Relaxed structures from a DFT study of Fe on Ge's site at the 90° Shockley partial in Ge (Fd-3m)

They can include metastable forms and reference structures, such as a clean host or a free molecule. Learned potentials proposed many of the starting structures, and made any amorphous part.

The defect in the dipole's cell (FeGe575, net moment 2.5 μB), relaxed in r2SCAN:
576
Lattice="19.6782 -19.7375 0.0104 21.9969 19.7375 -0.0297 0 0 16.0607" pbc="T T T"
Ge 20.501 -16.855 0.015
Ge 22.784 -16.021 0.013
Ge 15.738 -13.555 0.008
Ge 22.692 -13.561 0.008
Ge 18.055 -12.733 0.01
Ge 24.972 -12.699 0.005
Ge 11.013 -10.289 0.01
Ge 18.023 -10.264 0.007
Ge 24.943 -10.256 0.001
Ge 20.344 -9.448 0.005
Ge 20.377 -6.983 0.006
Ge 15.733 -6.155 0
Ge 22.701 -6.162 0.002
Ge 29.568 -6.217 0.007
Ge 8.613 -6.145 0.007
Ge 29.59 -3.782 0.019
Ge 36.282 -3.767 -0.003
Ge 15.837 -3.685 0.001
Ge 22.811 -3.698 0.003
Ge 3.824 -2.88 0.021
Ge 18.209 -2.876 0.001
Ge 25.142 -2.876 -0.005
Ge 18.532 -0.423 0.008
Ge 38.271 -0.431 -0.018
Ge 1.119 0.413 0.036
Ge 20.868 0.416 -0.01
Ge 7.674 2.916 -0.005
Ge 21.168 2.871 0.001
Ge 35.525 2.851 0.004
Ge 14.364 3.019 0.016
Ge 23.519 3.694 0.001
Ge 37.831 3.714 -0.014
Ge 16.667 3.766 0.002
Ge 30.672 6.074 0.007
Ge 16.726 6.204 0.006
Ge 23.623 6.158 -0.002
Ge 33.01 6.947 -0.014
Ge 19.032 7.008 -0.002
Ge 25.968 6.961 0.003
Ge 25.991 9.434 -0.003
Ge 12.157 9.457 -0.014
Ge 19.048 9.459 0.002
Ge 14.454 10.265 0.022
Ge 21.353 10.281 -0.007
Ge 28.323 10.253 0.008
Ge 21.311 12.742 -0.007
Ge 28.292 12.734 -0.005
Ge 16.702 13.529 -0.008
Ge 23.619 13.562 -0.01
Ge 23.515 16.024 -0.01
Ge 18.865 16.841 -0.008
Ge 31.875 -2.958 0.122
Ge 3.486 -0.415 0.084
Ge 7.949 0.447 0.072
Ge 30.684 3.568 0.071
Ge 14.417 12.701 0.057
Ge 13.929 0.641 0.274
Ge 32.226 -0.546 0.549
Ge 11.607 0.648 1.304
Ge 34.596 -0.572 1.769
Ge 11.046 3 1.841
Ge 12.199 -6.082 1.942
Ge 12.234 -3.577 1.875
Ge 24.365 0.396 1.934
Ge 8.718 7.065 1.937
Ge 17.038 -16.848 2.02
Ge 19.336 -16.016 2.023
Ge 19.231 -13.556 2.017
Ge 26.124 -13.528 1.998
Ge 14.527 -12.763 2.015
Ge 21.535 -12.734 2.014
Ge 14.516 -10.276 2.008
Ge 21.5 -10.275 2.01
Ge 28.375 -10.25 1.981
Ge 30.689 -9.494 2.002
Ge 9.843 -9.438 2.022
Ge 16.85 -9.449 2.017
Ge 23.803 -9.444 2.01
Ge 30.673 -7.076 2.01
Ge 16.882 -6.972 2.02
Ge 23.832 -6.993 2.009
Ge 9.845 -6.928 2.01
Ge 19.224 -6.163 2.015
Ge 26.141 -6.18 2.001
Ge 5.03 -3.691 2.034
Ge 19.334 -3.695 2.02
Ge 26.23 -3.731 2.002
Ge 35.153 -2.959 2.01
Ge 21.683 -2.872 2.007
Ge 28.536 -2.942 2.037
Ge 7.353 -2.829 2.042
Ge 14.679 -2.815 1.986
Ge 29.1 -0.547 1.981
Ge 21.987 -0.417 1.989
Ge 17.498 0.424 2.038
Ge 39.344 0.422 1.991
Ge 31.886 2.632 2.041
Ge 4.263 2.886 2.014
Ge 17.728 2.882 2.014
Ge 24.688 2.851 1.991
Ge 27.092 3.617 1.988
Ge 34.211 3.609 1.99
Ge 20.051 3.704 2.009
Ge 6.51 3.766 1.98
Ge 13.277 3.897 1.996
Ge 27.15 6.105 1.994
Ge 34.196 6.102 1.988
Ge 20.154 6.164 2.006
Ge 13.302 6.302 2.01
Ge 29.511 6.905 2.031
Ge 15.611 7.039 2.012
Ge 22.476 6.99 2.003
Ge 29.516 9.413 2.011
Ge 15.609 9.469 2.023
Ge 22.505 9.455 2.003
Ge 17.902 10.287 2.007
Ge 24.828 10.273 2.001
Ge 17.854 12.735 2.006
Ge 24.796 12.743 2
Ge 20.145 13.56 2
Ge 27.116 13.576 2.001
Ge 20.034 16.014 1.993
Ge 22.318 16.847 1.993
Ge 21.997 19.311 2.003
Ge 32.947 -6.242 2.091
Ge 15.183 -0.384 2.084
Ge 4.665 0.432 2.089
Ge 32.893 -3.808 2.16
Ge 7.08 -0.357 2.197
Fe 31.308 0.332 2.548
Ge 11.744 -0.357 3.608
Ge 35.717 0.37 3.832
Ge 11.13 -2.765 3.909
Ge 38.141 -0.427 3.938
Ge 27.778 0.318 3.893
Ge 9.891 3.852 3.862
Ge 9.875 6.276 3.921
Ge 20.509 -16.85 4.03
Ge 22.79 -16.013 4.031
Ge 15.73 -13.576 4.019
Ge 22.689 -13.56 4.022
Ge 18.049 -12.747 4.023
Ge 24.978 -12.73 4.016
Ge 11.009 -10.304 4.026
Ge 18.023 -10.278 4.02
Ge 24.939 -10.285 4.014
Ge 20.343 -9.458 4.018
Ge 27.232 -9.466 3.998
Ge 13.337 -9.426 4.007
Ge 20.378 -6.994 4.017
Ge 27.235 -7.038 4.01
Ge 13.352 -6.922 3.985
Ge 29.546 -6.303 4.02
Ge 22.698 -6.166 4.014
Ge 8.683 -6.058 4.029
Ge 15.714 -6.128 4.025
Ge 29.565 -3.899 4.03
Ge 22.809 -3.706 4.011
Ge 36.296 -3.744 4.028
Ge 15.791 -3.646 4.034
Ge 8.669 -3.535 4.022
Ge 3.795 -2.889 4.03
Ge 18.186 -2.861 4.027
Ge 25.131 -2.883 4.003
Ge 3.467 -0.424 4.036
Ge 25.422 -0.43 3.957
Ge 1.137 0.422 4.011
Ge 20.885 0.415 4.029
Ge 28.224 2.764 4.018
Ge 35.488 2.848 3.973
Ge 14.3 2.908 3.98
Ge 21.181 2.871 4.011
Ge 7.624 3.016 4.014
Ge 16.612 3.712 4.016
Ge 23.534 3.69 3.995
Ge 37.811 3.69 3.993
Ge 16.704 6.168 4.017
Ge 23.636 6.16 4.002
Ge 33.005 6.926 4.003
Ge 19.014 6.985 4.01
Ge 25.983 6.966 3.994
Ge 12.163 7.07 4.014
Ge 19.037 9.44 4.009
Ge 26.01 9.45 4.001
Ge 12.152 9.489 4.02
Ge 14.461 10.26 4.033
Ge 21.343 10.27 4.009
Ge 28.348 10.286 4.007
Ge 21.302 12.73 4.006
Ge 28.34 12.786 4.002
Ge 16.702 13.545 4.016
Ge 23.607 13.551 4.004
Ge 23.495 16.011 3.998
Ge 18.875 16.857 3.995
Ge 18.51 -0.407 4.085
Ge 14.039 0.446 4.063
Ge 30.683 3.486 4.063
Ge 30.67 6.023 4.052
Ge 14.431 12.687 4.06
Ge 31.767 -2.932 4.195
Ge 8.048 0.626 4.299
Ge 31.157 -0.568 4.783
Ge 10.36 0.637 5.341
Ge 28.893 -0.663 5.818
Ge 39.332 0.41 5.943
Ge 10.926 2.979 5.87
Ge 17.016 -16.86 6.033
Ge 19.32 -16.03 6.037
Ge 19.222 -13.567 6.034
Ge 26.123 -13.512 6.038
Ge 14.551 -12.741 6.026
Ge 21.527 -12.745 6.032
Ge 14.527 -10.262 6.012
Ge 21.49 -10.286 6.029
Ge 28.385 -10.26 6
Ge 23.792 -9.463 6.021
Ge 30.686 -9.465 6.037
Ge 9.839 -9.446 6.033
Ge 16.859 -9.445 6.024
Ge 16.891 -6.975 6.021
Ge 23.811 -7.015 6.024
Ge 30.68 -7.045 6.046
Ge 9.843 -6.94 6.032
Ge 19.232 -6.165 6.022
Ge 26.114 -6.212 6.017
Ge 12.191 -6.09 6.008
Ge 26.171 -3.778 6.021
Ge 5.012 -3.713 6.026
Ge 19.346 -3.702 6.022
Ge 12.22 -3.587 5.984
Ge 28.469 -3.04 6.015
Ge 21.693 -2.873 6.018
Ge 35.156 -2.909 6.031
Ge 7.315 -2.824 6.018
Ge 22.011 -0.42 6.021
Ge 34.866 -0.44 5.965
Ge 24.356 0.411 5.985
Ge 4.269 2.898 6.028
Ge 17.715 2.876 6.026
Ge 24.663 2.866 6.01
Ge 13.237 3.741 5.997
Ge 20.048 3.696 6.015
Ge 27.044 3.659 5.992
Ge 34.308 3.663 6.022
Ge 6.522 3.789 6.042
Ge 27.13 6.134 6.009
Ge 34.23 6.14 6.009
Ge 13.271 6.187 6.005
Ge 20.152 6.161 6.017
Ge 29.486 6.934 6.025
Ge 8.734 7.044 5.956
Ge 15.577 6.994 6.024
Ge 22.478 6.979 6.011
Ge 15.592 9.438 6.037
Ge 22.504 9.444 6.013
Ge 29.506 9.432 6.017
Ge 17.894 10.255 6.015
Ge 24.828 10.259 6.009
Ge 17.858 12.702 6.008
Ge 24.79 12.729 6.007
Ge 20.142 13.558 6.01
Ge 27.108 13.557 6.008
Ge 20.041 16.019 6.004
Ge 22.328 16.85 6.006
Ge 22.023 19.319 5.983
Ge 32.974 -6.253 6.082
Ge 32.936 -3.828 6.127
Ge 14.633 -2.814 6.066
Ge 6.801 -0.385 6.128
Ge 4.497 0.429 6.068
Ge 17.328 0.43 6.093
Ge 31.994 2.777 6.127
Ge 14.901 -0.346 6.202
Ge 32.588 0.363 6.488
Ge 10.227 -0.391 7.622
Ge 10.85 -2.803 7.916
Ge 27.911 0.337 7.873
Ge 36.026 0.379 7.936
Ge 9.893 3.838 7.911
Ge 20.504 -16.855 8.045
Ge 22.787 -16.02 8.044
Ge 15.733 -13.564 8.04
Ge 22.694 -13.56 8.039
Ge 18.051 -12.737 8.042
Ge 24.975 -12.696 8.036
Ge 11.008 -10.299 8.043
Ge 18.02 -10.268 8.038
Ge 24.947 -10.252 8.032
Ge 13.344 -9.454 8.022
Ge 20.341 -9.45 8.036
Ge 27.249 -9.436 8.008
Ge 13.377 -6.965 7.999
Ge 20.372 -6.986 8.037
Ge 27.268 -6.995 8.023
Ge 15.731 -6.158 8.03
Ge 22.695 -6.164 8.032
Ge 29.577 -6.197 8.048
Ge 8.611 -6.145 8.037
Ge 36.313 -3.791 8.009
Ge 8.525 -3.668 8.027
Ge 15.836 -3.687 8.032
Ge 22.802 -3.7 8.035
Ge 3.823 -2.881 8.049
Ge 18.208 -2.877 8.029
Ge 25.131 -2.88 8.025
Ge 18.535 -0.423 8.035
Ge 25.503 -0.432 7.965
Ge 38.331 -0.432 7.992
Ge 20.874 0.416 8.01
Ge 28.213 2.804 7.984
Ge 35.522 2.82 8.029
Ge 7.675 2.916 8.025
Ge 21.168 2.87 8.026
Ge 14.366 3.018 8.045
Ge 23.519 3.693 8.019
Ge 37.824 3.707 8.025
Ge 16.669 3.767 8.031
Ge 30.651 6.081 8.035
Ge 16.727 6.205 8.032
Ge 23.623 6.157 8.023
Ge 9.867 6.26 7.965
Ge 32.999 6.932 8.014
Ge 12.168 7.033 8.008
Ge 19.034 7.008 8.026
Ge 25.967 6.96 8.02
Ge 25.989 9.433 8.022
Ge 12.161 9.454 8.015
Ge 19.048 9.46 8.027
Ge 28.323 10.25 8.028
Ge 14.459 10.257 8.048
Ge 21.355 10.28 8.021
Ge 21.311 12.74 8.019
Ge 28.291 12.732 8.02
Ge 16.717 13.511 8.014
Ge 23.619 13.56 8.017
Ge 23.515 16.022 8.016
Ge 18.887 16.836 8.015
Ge 29.608 -3.753 8.056
Ge 3.487 -0.416 8.111
Ge 1.122 0.413 8.061
Ge 7.947 0.447 8.103
Ge 30.627 3.579 8.051
Ge 14.429 12.691 8.078
Ge 31.917 -2.979 8.179
Ge 13.931 0.641 8.304
Ge 32.493 -0.645 8.748
Ge 11.609 0.647 9.333
Ge 34.795 -0.631 9.781
Ge 12.234 -3.577 9.904
Ge 11.048 2.999 9.871
Ge 19.234 -13.556 10.047
Ge 26.125 -13.53 10.028
Ge 14.503 -12.795 10.046
Ge 21.536 -12.733 10.044
Ge 14.5 -10.297 10.038
Ge 21.501 -10.273 10.04
Ge 28.377 -10.252 10.011
Ge 16.838 -9.463 10.047
Ge 30.692 -9.5 10.031
Ge 23.805 -9.441 10.04
Ge 30.682 -7.083 10.037
Ge 23.832 -6.987 10.039
Ge 9.844 -6.927 10.04
Ge 19.217 -6.169 10.046
Ge 26.142 -6.172 10.031
Ge 12.198 -6.082 9.971
Ge 26.231 -3.718 10.034
Ge 35.218 -3.023 10.043
Ge 21.673 -2.875 10.039
Ge 14.68 -2.814 10.016
Ge 28.791 -0.456 9.993
Ge 21.967 -0.418 10.024
Ge 24.335 0.404 9.973
Ge 39.365 0.42 10.021
Ge 4.264 2.885 10.045
Ge 17.73 2.883 10.044
Ge 24.667 2.858 10.023
Ge 34.171 3.528 10.025
Ge 27.062 3.639 10.018
Ge 20.055 3.704 10.039
Ge 6.511 3.765 10.01
Ge 13.278 3.895 10.026
Ge 27.136 6.122 10.026
Ge 34.159 6.052 10.019
Ge 20.155 6.165 10.036
Ge 13.305 6.3 10.039
Ge 15.614 7.036 10.042
Ge 22.478 6.988 10.032
Ge 8.718 7.063 9.967
Ge 29.509 9.425 10.039
Ge 22.504 9.453 10.033
Ge 17.906 10.282 10.037
Ge 24.828 10.27 10.03
Ge 17.862 12.728 10.036
Ge 24.794 12.741 10.03
Ge 20.151 13.555 10.03
Ge 27.115 13.574 10.03
Ge 20.043 16.008 10.023
Ge 22.325 16.845 10.024
Ge 22.011 19.309 10.034
Ge 17.045 -16.851 10.05
Ge 19.34 -16.016 10.054
Ge 9.84 -9.436 10.051
Ge 16.873 -6.982 10.051
Ge 32.969 -6.285 10.126
Ge 5.027 -3.693 10.063
Ge 19.326 -3.7 10.051
Ge 28.543 -2.919 10.069
Ge 7.351 -2.829 10.072
Ge 15.187 -0.383 10.114
Ge 4.66 0.43 10.121
Ge 17.504 0.424 10.068
Ge 31.707 2.763 10.131
Ge 29.496 6.922 10.058
Ge 15.613 9.465 10.052
Ge 32.951 -3.863 10.179
Ge 7.076 -0.358 10.227
Ge 31.079 0.357 10.433
Ge 11.745 -0.357 11.637
Ge 11.13 -2.764 11.939
Ge 35.77 0.358 11.87
Ge 9.891 3.85 11.892
Ge 15.728 -13.58 12.048
Ge 24.978 -12.732 12.045
Ge 18.021 -10.281 12.049
Ge 24.937 -10.287 12.043
Ge 20.342 -9.46 12.047
Ge 27.231 -9.47 12.026
Ge 13.335 -9.427 12.036
Ge 20.375 -6.996 12.047
Ge 27.23 -7.043 12.037
Ge 13.351 -6.922 12.014
Ge 29.541 -6.314 12.039
Ge 22.694 -6.166 12.044
Ge 22.8 -3.707 12.042
Ge 25.121 -2.886 12.036
Ge 25.355 -0.427 12.017
Ge 38.174 -0.434 11.973
Ge 27.672 0.372 11.983
Ge 35.49 2.83 12.007
Ge 14.301 2.908 12.011
Ge 21.18 2.872 12.047
Ge 7.624 3.013 12.044
Ge 16.614 3.712 12.047
Ge 23.533 3.692 12.039
Ge 37.811 3.688 12.017
Ge 16.705 6.168 12.05
Ge 23.633 6.162 12.039
Ge 9.875 6.273 11.951
Ge 33 6.927 12.036
Ge 19.016 6.985 12.043
Ge 25.981 6.967 12.037
Ge 12.165 7.065 12.043
Ge 19.038 9.44 12.044
Ge 12.155 9.483 12.048
Ge 26.008 9.451 12.036
Ge 21.343 10.268 12.042
Ge 28.345 10.29 12.041
Ge 21.302 12.729 12.041
Ge 28.338 12.788 12.034
Ge 23.607 13.549 12.037
Ge 23.494 16.01 12.034
Ge 18.893 16.848 12.032
Ge 20.511 -16.852 12.061
Ge 22.792 -16.014 12.061
Ge 22.689 -13.561 12.052
Ge 18.048 -12.749 12.051
Ge 11.007 -10.302 12.054
Ge 8.682 -6.056 12.058
Ge 15.713 -6.129 12.055
Ge 29.561 -3.91 12.051
Ge 36.325 -3.771 12.078
Ge 15.789 -3.646 12.064
Ge 8.668 -3.534 12.052
Ge 3.794 -2.891 12.063
Ge 18.184 -2.861 12.06
Ge 3.463 -0.426 12.072
Ge 18.509 -0.407 12.12
Ge 1.132 0.419 12.053
Ge 14.04 0.446 12.093
Ge 20.884 0.415 12.071
Ge 28.172 2.807 12.066
Ge 30.646 6.084 12.099
Ge 14.467 10.244 12.069
Ge 14.446 12.667 12.102
Ge 16.716 13.524 12.056
Ge 31.79 -3.011 12.191
Ge 30.612 3.583 12.163
Ge 8.048 0.624 12.33
Ge 31.213 -0.661 12.705
Ge 10.36 0.636 13.371
Ge 28.923 -0.653 13.797
Ge 10.926 2.978 13.901
Ge 14.528 -10.258 14.041
Ge 28.384 -10.263 14.028
Ge 23.794 -9.461 14.05
Ge 26.117 -6.208 14.043
Ge 12.192 -6.089 14.038
Ge 26.178 -3.771 14.047
Ge 12.22 -3.586 14.014
Ge 28.48 -3.034 14.034
Ge 7.315 -2.824 14.05
Ge 34.887 -0.443 13.987
Ge 39.314 0.407 14
Ge 13.237 3.74 14.028
Ge 34.316 3.673 14.047
Ge 34.234 6.148 14.039
Ge 13.271 6.186 14.037
Ge 8.733 7.042 13.985
Ge 22.477 6.98 14.047
Ge 22.503 9.445 14.047
Ge 24.827 10.26 14.045
Ge 24.79 12.729 14.041
Ge 20.141 13.558 14.048
Ge 27.108 13.557 14.041
Ge 20.04 16.02 14.049
Ge 22.327 16.85 14.044
Ge 22.011 19.318 14.027
Ge 17.016 -16.86 14.061
Ge 19.321 -16.03 14.064
Ge 19.222 -13.567 14.062
Ge 26.123 -13.514 14.068
Ge 14.555 -12.736 14.054
Ge 21.527 -12.745 14.06
Ge 21.49 -10.285 14.058
Ge 30.686 -9.471 14.062
Ge 9.84 -9.441 14.063
Ge 16.861 -9.444 14.054
Ge 30.677 -7.052 14.068
Ge 16.892 -6.973 14.051
Ge 23.813 -7.011 14.052
Ge 9.843 -6.937 14.061
Ge 32.972 -6.263 14.111
Ge 19.233 -6.165 14.053
Ge 5.012 -3.713 14.059
Ge 19.345 -3.701 14.054
Ge 21.692 -2.873 14.053
Ge 35.149 -2.914 14.056
Ge 14.633 -2.813 14.097
Ge 22.009 -0.42 14.071
Ge 4.496 0.429 14.1
Ge 17.325 0.43 14.127
Ge 24.354 0.412 14.064
Ge 31.989 2.818 14.143
Ge 4.269 2.898 14.059
Ge 17.714 2.876 14.059
Ge 24.662 2.867 14.058
Ge 20.047 3.697 14.05
Ge 27.044 3.66 14.074
Ge 6.522 3.788 14.072
Ge 27.129 6.137 14.057
Ge 20.151 6.161 14.051
Ge 15.578 6.992 14.059
Ge 29.479 6.956 14.083
Ge 15.593 9.434 14.077
Ge 29.503 9.446 14.057
Ge 17.894 10.254 14.054
Ge 17.858 12.701 14.056
Ge 32.929 -3.839 14.162
Ge 6.8 -0.386 14.16
Ge 14.899 -0.345 14.233
Ge 32.603 0.401 14.364
Ge 10.228 -0.391 15.652
Ge 10.851 -2.804 15.947
Ge 9.893 3.839 15.942
Ge 27.245 -9.442 16.036
Ge 13.379 -6.96 16.028
Ge 25.581 -0.437 16.006
Ge 28.05 0.287 15.965
Ge 35.946 0.391 16.012
Ge 28.272 2.771 16.033
Ge 9.867 6.261 15.995
Ge 12.166 7.036 16.039
Ge 13.349 -9.447 16.052
Ge 27.26 -7.004 16.051
Ge 8.527 -3.669 16.058
